DFT results

compound & space group & method & calculated minimum direct energy gap [eV] \\
\hline
Cu$_{2}$NaKO$_{4}$ & P2$_{1}$/m & HSE06 hybrid DFT & 3.08 \\